Computed values

the reaction SiF3CH3* → CH3* + SiF3* on Ru(0001)
functional: r2SCAN+rVV10//rev-vdW-DF2
remark: the same calculation in rev-vdW-DF2 missed its lab check
activation barrier from the adsorbed reactant: 0.56 eV
energy of the transition state relative to the gas-phase reactant: 0.12 eV

dissociation of adsorbed Al(CH3)F2 into adsorbed Al(CH3)F and F on Rh(111)
functional: r2SCAN+rVV10//rev-vdW-DF2
remark: the same calculation in rev-vdW-DF2 missed its lab check; the saddle has no imaginary mode on a rigid slab; the slab's lower magnetic state isn't used
activation barrier from the adsorbed reactant: 1.17 eV
energy of the transition state relative to the gas-phase reactant: -0.43 eV

dissociation of adsorbed CH3C(CH2)CH2 into adsorbed CH3C(CH)CH2 and H on Mo(110)
functional: r2SCAN+rVV10//rev-vdW-DF2
remark: the same calculation in rev-vdW-DF2 missed its lab check
activation barrier from the adsorbed reactant: 0.57 eV